Simulation summary

r²SCAN predicts that a pair made of an Y-on-Al substitution and a Ca-on-Al substitution in alpha-Al2O3 [R-3c, No. 167] (ground-state configuration in each charge state) (remark: the supercell may bias an open shell's anisotropy; not checked against measurements) has a slope of the formation energy with tensile biaxial strain in the (001) plane (charge 0) of -786 meV/%, a slope of the formation energy with tensile strain under uniaxial stress along [100] (charge 0, minimum over orientations) of -311 meV/% and a slope of the formation energy with tensile strain under uniaxial stress along [100] (charge 0, maximum over orientations) of -257 meV/%.